Calculated properties

When polar orthorhombic (Pca21) HfO2 with Er on 6.25% of the cation sites and compensating vacancies on 1.56% of the O sites (clamped to the polar phase's (001) plane at 0% biaxial strain, in its own lowest orientation, one quasi-random Hf30Er2O63 cell) is calculated with PBEsol (remark: not checked against measurements), the min(apc, bpc, cpc) is 5.032 Å, the bpc (apc ≤ bpc ≤ cpc) is 5.070 Å and the longest pseudocubic lattice constant is 5.240 Å.
When tetragonal (P42/nmc) ZrO2 with Sc on 12.5% of the cation sites and compensating vacancies on 3.12% of the O sites (clamped to the polar phase's (001) plane at +2% biaxial strain, in its own lowest orientation, one quasi-random Zr28Sc4O62 cell) is calculated with LDA (remark: not checked against measurements; the tetragonal cell is distorted, and is tetragonal only on average), the min(apc, bpc, cpc) is 5.076 Å, the bpc (apc ≤ bpc ≤ cpc) is 5.125 Å and the longest pseudocubic lattice constant is 5.251 Å.
We ran PBEsol on orthorhombic antipolar ZrO2 (space group No. 61, Pbca) containing lanthanum on 6.25% of its cation sites and charge-balancing oxygen vacancies on 1.56% of its O sites (-3% biaxial strain relative to the polar phase's (001) plane, lowest-energy orientation for this phase, one Zr30La2O63 SQS cell) (remark: not checked against measurements) and found that its min(apc, bpc, cpc) is 4.924 Å, its bpc (apc ≤ bpc ≤ cpc) is 5.126 Å and its longest pseudocubic lattice constant is 5.326 Å.
When antipolar orthorhombic (Pbca) ZrO2 with Ga on 12.5% of the cation sites and compensating vacancies on 3.12% of the O sites (clamped to the polar phase's (111) plane at -2% biaxial strain, in its own lowest orientation, one quasi-random Zr28Ga4O62 cell) is calculated with r2SCAN (remark: not checked against measurements), the min(apc, bpc, cpc) is 5.009 Å, the bpc (apc ≤ bpc ≤ cpc) is 5.055 Å and the longest pseudocubic lattice constant is 5.217 Å.
When polar o-ZrO2 with 6.25% of the cations replaced by Nd and 1.56% of the O sites left vacant as compensation (0% biaxial strain relative to the polar phase's (111) plane, lowest-energy orientation for this phase, one Zr30Nd2O63 SQS cell) is calculated with PBEsol (remark: not checked against measurements), the min(apc, bpc, cpc) is 5.076 Å, the bpc (apc ≤ bpc ≤ cpc) is 5.115 Å and the longest pseudocubic lattice constant is 5.274 Å.
We ran r2SCAN+rVV10 on orthorhombic antipolar HfO2 (space group No. 61, Pbca) containing yttrium on 12.5% of its cation sites and charge-balancing oxygen vacancies on 3.12% of its O sites (0% biaxial strain relative to the polar phase's (001) plane, lowest-energy orientation for this phase, one Hf28Y4O62 SQS cell) (remark: not checked against measurements) and found that its min(apc, bpc, cpc) is 5.057 Å, its bpc (apc ≤ bpc ≤ cpc) is 5.103 Å and its longest pseudocubic lattice constant is 5.244 Å.
We ran r2SCAN+rVV10 on P42/nmc tetragonal Hf0.5Zr0.5O2 containing 12.5% titanium on the metal sites (+2% biaxial strain relative to the polar phase's (111) plane, lowest-energy orientation for this phase, one Hf14Zr14Ti4O64 SQS cell) (remark: not checked against measurements; the tetragonal cell is distorted, and is tetragonal only on average) and found that its min(apc, bpc, cpc) is 5.036 Å, its bpc (apc ≤ bpc ≤ cpc) is 5.075 Å and its longest pseudocubic lattice constant is 5.268 Å.
We ran LDA on orthorhombic antipolar Hf0.5Zr0.5O2 (space group No. 61, Pbca) containing strontium on 3.12% of its cation sites and charge-balancing oxygen vacancies on 1.56% of its O sites (+2% biaxial strain relative to the polar phase's (111) plane, lowest-energy orientation for this phase, one Zr16Hf15SrO63 SQS cell) (remark: not checked against measurements) and found that its min(apc, bpc, cpc) is 5.035 Å, its bpc (apc ≤ bpc ≤ cpc) is 5.079 Å and its longest pseudocubic lattice constant is 5.250 Å.
When barium and niobium co-doped o-HfO2 (Pbcn), dopant contents 3.12% Ba and 6.25% Nb of cation sites (stress-free, Hf29Nb2BaO64 SQS supercell, one configuration) is calculated with r2SCAN (remark: not checked against measurements), the min(apc, bpc, cpc) is 4.920 Å, the bpc (apc ≤ bpc ≤ cpc) is 5.227 Å and the longest pseudocubic lattice constant is 5.743 Å.
We ran LDA on polar orthorhombic (Pca21) ZrO2 with Ba on 6.25% of the cation sites and compensating vacancies on 3.12% of the O sites (clamped to the polar phase's (111) plane at 0% biaxial strain, in its own lowest orientation, one quasi-random Zr30Ba2O62 cell) (remark: not checked against measurements) and found that its min(apc, bpc, cpc) is 5.008 Å, its bpc (apc ≤ bpc ≤ cpc) is 5.084 Å and its longest pseudocubic lattice constant is 5.256 Å.
When orthorhombic antipolar HfO2 (space group No. 61, Pbca) containing holmium on 12.5% of its cation sites and charge-balancing oxygen vacancies on 3.12% of its O sites (stress-free, Hf28Ho4O62 SQS supercell, one configuration) is calculated with LDA (remark: not checked against measurements), the min(apc, bpc, cpc) is 4.997 Å, the bpc (apc ≤ bpc ≤ cpc) is 5.060 Å and the longest pseudocubic lattice constant is 5.195 Å.